Computed values

Ba2GeSe2S2 (space group P21/m); HSE06 hybrid DFT; electronic permittivity: 4.90; refractive index: 2.21; birefringence: 0.061; reflectance below the gap: 0.143; electronic polarisability: 27.4 Å³ per formula unit